First-principles data

1. Mg3La4Co2 (P2/m, No. 10): SevenNet-l3i5 (machine-learned potential) lowest optical phonon at the zone centre (negative if imaginary) 29.57 cm⁻¹